{"compound": "OH-terminated α-cristobalite SiO2(101) bearing 4.9 single Si–OH groups per square nanometer", "system": "surface O atom (bonded to Si, and to Hf of the adsorbate; 0.3 Å below the adsorbate-free surface's top heavy atom) beside the adsorbed product of the step O-Hf(NEtMe)3* + H2 → O-HfH(NEtMe)2* + HNEtMe (earlier: Hf(NEtMe)4 binds at O-H and loses NEtMe as HNEtMe), areal coverage of 0.61 per square nanometer", "method": "HSE06 ΔSCF on r²SCAN+rVV10 geometries", "remark": "its lab check passed, but had no case like this; the product may have lower forms", "O 1s BE (vs. E_vac of the adsorbate-free surface, one-point calibration to experiment) [eV]": 536.47, "O 1s binding energy shift relative to the substrate peak [eV]": -1.48}
{"compound": "hydroxylated monoclinic HfO2(-111), with 2.3 terminal OH and 2.3 bridging OH per nm²", "system": "surface O atom (bonded to 2 H and Hf; donating an H bond to O; 0.4 Å above the adsorbate-free surface's top heavy atom) beside reacted EtCOOH (split into C3H5O2 (on Hf) and H (on O)), coverage 0.76 per nm²", "method": "r²SCAN ΔSCF on r²SCAN+rVV10 geometries", "remark": "its lab check passed, but had no case like this; other products may be lower", "O 1s BE (vs. E_vac of the adsorbate-free surface, one-point calibration to experiment) [eV]": 538.47, "O 1s binding energy shift relative to the substrate peak [eV]": 3.27, "O 1s CLS in the initial-state approximation, relative to the substrate peak [eV]": 1.34, "screening component of the substrate-referenced oxygen 1s binding-energy shift [eV]": 1.93}